Simulation summary

Formula  Space group  Case  Functional  Density of states within about 0.2 eV of the Fermi energy [states/eV per atom]
ZrTi3Si3Ge  No. 6  +2.4% (001) biaxial strain  LDA (VWN)  0.323